DFT results

compound & theory & result \\
\hline
gas-phase protolysis W((CH3)3CN)2(N(CH3)2)2 + HI → W((CH3)3CN)2(N(CH3)2)I + HN(CH3)2 & ωB97X-D3(BJ) & W-I distance (new bond in the first product) 2.64 Å; W-I Mayer bond order (new bond in the first product) 0.97; Hirshfeld charge on the W in the first product 0.55 e; H-N distance (new bond in the second product) 1.01 Å; H-N Mayer bond order (new bond in the second product) 0.98 \\
the gas-phase protolysis WOFI3 + HI → WOI4 + HF & ωB97X-D3(BJ) & W-I distance (new bond in the first product) 2.63 Å; W-I Mayer bond order (new bond in the first product) 1.11; Hirshfeld charge on the W in the first product 0.48 e; H-F distance (new bond in the second product) 0.93 Å; H-F Mayer bond order (new bond in the second product) 0.97 \\